Computed values

Q: What does r2SCAN on r2SCAN+rVV10 geometries give for an unsupported (111) nanosheet comprising 6 cationic layers of orthorhombic Pca21-ZrO2 (bulk P ∥ c, 1×2 cell, 2 × [OH⁻(ads) on the +P face, H⁺(ads) on the −P face] + 2 La_Zr + 1 V_O per 92 Å² cell, central layers doped) (remark: not checked against measurements; sensitive to the arrangement of H; its sign can depend on which middle layer the dopants took)?
A: The dopant-induced shift in the vacuum-level step ΔE_vac (P+ surface minus P− surface) is -0.79 eV.

Q: What does r2SCAN+rVV10 give for an unsupported (111) nanosheet comprising 6 cationic layers of orthorhombic Pca21-HfO2 (polar axis along c, 1×2 supercell (90 Å²) with 2 OH⁻ adsorbed on the positive surface and 2 H⁺ on the negative, 1 Si substituting for Hf in the positive surface's outermost cation layer) (remark: not checked against measurements; sensitive to the arrangement of H)?
A: The dopant-induced shift in the vacuum-level step ΔE_vac (P+ surface minus P− surface) is 0.20 eV.